Computed values

crystal & space group & system & functional & remark & result \\
\hline
Li₅NbO₅ & P1̄, triclinic & - & HSE06 hybrid DFT & - & V/N 9.8 Å^3/atom \\
Ba₃CrN₃ & P6₃/m, hexagonal & - & r2SCAN meta-GGA & - & V/N 23.5 Å^3/atom \\
MgGa2SiN4 & I-42m & - & a thermal average over PBEsol's bands (fitted to HSE06's) & - & electron conductivity effective mass (HSE06) 0.300 m_e \\
MgZn₃Se₄ & I4̄2m, tetragonal & - & r2SCAN's bands fitted to HSE06's (with spin-orbit coupling) & - & band gap used in the calculation (HSE06 with spin-orbit coupling) 2.50 eV \\
Sr3Ir2Sn2 & Pbcm & - & r2SCAN+rVV10, with independent particles & - & film extinction coefficient at 248 nm 1.58; Re(ñ) of the film at 248 nm 1.62 \\
Tm₃InN & Pm3̄m, cubic & (110) surface plane & r2SCAN meta-GGA & - & workfunction 2.87 eV \\
Th₂NiSi₃ & P6̄m2, hexagonal & - & the Boltzmann equation for a metal (r2SCAN, scaled by Ziman's formula, with PBEsol's spin-orbit correction) & - & phonon-limited electrical resistivity at 77 K from the Ziman formula 2.89 μΩ·cm \\
TiO(SO4) & C2/c & - & r2SCAN meta-GGA & - & bulk modulus K 72 GPa \\
CeV2O5 & Pbam & (121) surface & r2SCAN meta-GGA & - & surface formation energy 1.20 J/m² \\
Cu3MgV4O14 & P1 & temperature: 300 & Boltzmann equation in the hybrid HSE06 & without scattering by spins & average lattice thermal conductivity at 300 K from the Boltzmann transport equation (HSE06) 2.01 W m⁻¹ K⁻¹; HSE06 Boltzmann-transport lattice thermal conductivity κl along the poorest-conducting direction at 300 K 1.12 W m⁻¹ K⁻¹; κL anisotropy (max/min) at 300 K from the HSE06 phonon BTE 2.25 \\
DyRu₂Si₂ & I4/mmm, tetragonal & - & r2SCAN meta-GGA & 4f moments left out & magnetic moment 0.00 μ_B/atom \\
BaLaSmCuO₅ & Cmmm, orthorhombic & - & r2SCAN+U & - & formation energy per atom -2.97 eV/atom \\
TiGaGe & Cmcm & - & r2SCAN meta-GGA & - & bulk modulus K 116 GPa \\
Na₂HgSnS₄ & I4̄, tetragonal & - & HSEsol & - & computed smallest direct band-gap energy Eg,dir 2.59 eV; computed band gap with SOC 2.58 eV; calculated density 3.89 g cm⁻³; E_compound − E_competing phases 27 meV/atom \\
Sc₅Ge₄ & Pnma, orthorhombic & - & r2SCAN meta-GGA & - & V/N 19.8 Å^3/atom \\
HfAu & P4/nmm & - & r2SCAN meta-GGA & - & computed energy band gap 0.00 eV \\